First-principles data

PET-OMat-S (machine-learned potential) run on SiGe (Pmma) finished: bulk modulus = 72 GPa